First-principles data

ZrFeGa [Imma] by r²SCAN+SOC → Zr orbital magnetic moment (spin quantization axis along b) -0.024 μB, Ga orbital magnetic moment (spin quantization axis along b) -0.002 μB, m$_{L}$(Zr) with spins along the a direction -0.026 μB, m$_{L}$(Ga) with spins along the a direction -0.002 μB
CuAg4Au4 [I4/mmm], 197Au Mössbauer spectrum by r2SCAN → electric quadrupole splitting at the gold nucleus 0.41 mm/s, Au-site V$_{zz}$ 3.91 ×10²¹ V/m², η of the EFG at Au 0.07
CsIrWO6 [Imma] by r2SCAN → total spin magnetization with SOC 0.19 μB per formula unit
AuCo$_{3}$Sc$_{4}$ [P4/mmm] by r2SCAN → η of the EFG at Sc 0.45, Au-site V$_{zz}$ 1.04 ×10²¹ V/m², η of the EFG at Au 0.00
AlGa$_{4}$Sb$_{5}$ [R3m], Mn$_{\mathrm{Ga}}$, site 3a at 0 0 0.2, in the growth that favours it most by r²SCAN+rVV10 with HSE06 band edges → E$_{form}$ (E$_{F}$ at midgap) 0.65 eV
chalcopyrite AgAlSe2 [I-42d], Sr on Ag's site, in the growth that favours it most by r²SCAN with HSE06 band edges (remark: further charges may be stable) → formation energy (charge -1, Fermi level at VBM) 5.39 eV
Gd2BiO2 [I4/mmm], Gd 3d5/2 core level by HSE06 → BE relative to E$_{F}$ 1182.59 eV
LaCrAs2 [R-3m] by r²SCAN+SOC → μ$_{orb}$ of Cr (spins ∥ c) -0.001 μB, μ$_{orb}$ of As (spins ∥ c) 0.002 μB, m$_{L}$(Cr) with spins along the a direction -0.004 μB, m$_{L}$(As) with spins along the a direction 0.002 μB
Rh$_{2}$VMg [P4/mmm] by r²SCAN+SOC → μ$_{orb}$ of V (spins ∥ c) 0.013 μB, V orbital magnetic moment (spin quantization axis along b) 0.000 μB
AlIn$_{3}$P$_{4}$ [P$\bar{4}$3m], Mn$_{\mathrm{In}}$, in the growth that favours it most by r²SCAN with HSE06 band edges → E$_{form}$ (E$_{F}$ at midgap) 0.78 eV
Ag$_{2}$GeO$_{3}$ [P2$_{1}$2$_{1}$2$_{1}$] by HSE06+SOC → σ/τ at zero doping and T = 600 K 2.6e-05 ×10¹⁸ per Ω m s
Au$_{2}$SrF$_{8}$ [Pnnm] by r2SCAN → Au-site V$_{zz}$ -18.8 ×10²¹ V/m², η of the EFG at Au 0.23
CuAu-type InCuS$_{2}$ by GW (G0W0 from r²SCAN) → theoretical smallest valence-to-conduction band separation at the same k-point 0.94 eV, theoretical fundamental gap including spin–orbit effects 0.91 eV, theoretical direct band gap with SOC 0.91 eV; vs measured: InCuS2 (chalcopyrite, I-42d): band gap 1.53 eV (300 K); InCuS2 (tetragonal, I-42d): band gap 1.5 eV (direct)
K3NpSb3Se8 [R-3m] by r²SCAN+rVV10 → potassium 3p occupation number per atom 6.0, occupied K 3p band center relative to the valence band maximum -13.96 eV, neptunium 6d occupation number per atom 2.3, neptunium 5f occupation number per atom 3.9, occupied Np 5f band center relative to the valence band maximum -0.99 eV, antimony 5s occupation number per atom 2.0
SrAu4Ga4 [P42/nmc] by r2SCAN → absolute value of the nuclear quadrupole coupling constant of gold 154 MHz, highest ν$_{NQR}$(Au) 78.2 MHz
Ga$_{2}$AuBa [R$\bar{3}$m] by r2SCAN → Au-site V$_{zz}$ 20.2 ×10²¹ V/m², η of the EFG at Au 0.00
Ni$_{9}$Y$_{2}$Ca [R$\bar{3}$m] by r²SCAN+SOC → magnetocrystalline anisotropy constant -0.0067 MJ/m³, E$_{MAE}$ -0.0009 meV per magnetic atom
RhCo$_{2}$Nb [P4/mmm] by r2SCAN → T$_{C}$ 337 K
In$_{4}$Bi$_{2}$S$_{9}$ [P2$_{1}$/m], n-type conduction by r²SCAN+SOC → thermopower S with 1e+21 carriers/cm³ at 300 K -12 μV K⁻¹
CuIrYGe$_{2}$ [I$\bar{4}$m2], iridium-193 Mössbauer spectra by r2SCAN → electric quadrupole splitting at the iridium nucleus -1.81 mm/s, Ir-site V$_{zz}$ -11.8 ×10²¹ V/m², η of the EFG at Ir 0.00
ZnIr$_{2}$Ni$_{5}$ [Fmm2] by r2SCAN → Ir-site V$_{zz}$ -4.22 ×10²¹ V/m², η of the EFG at Ir 0.32, absolute value of the nuclear quadrupole coupling constant of iridium 83.3 MHz, highest ν$_{NQR}$(Ir) 42.3 MHz
Hf$_{3}$Sr$_{2}$O$_{8}$ [C2/m], Fe$_{\mathrm{Hf}}$, site 4h at 0 0.26 0.5, in the growth that favours it most by r²SCAN with HSE06 band edges → E$_{form}$ (E$_{F}$ at midgap) 0.00 eV
Zr$_{2}$Sc$_{3}$ [R$\bar{3}$m] by r2SCAN → Zr-site V$_{zz}$ 3.12 ×10²¹ V/m², absolute value of the nuclear quadrupole coupling constant of zirconium 13.3 MHz, highest ν$_{NQR}$(Zr) 3.98 MHz
AgZnGaTe3 [Cm] by r²SCAN+rVV10 → rms vibrational amplitude of silver along a single axis at T = 0 K 0.052 Å, rms vibrational amplitude of zinc along a single axis at T = 0 K 0.051 Å, rms vibrational amplitude of gallium along a single axis at T = 0 K 0.047 Å, rms vibrational amplitude of tellurium along a single axis at T = 0 K 0.041 Å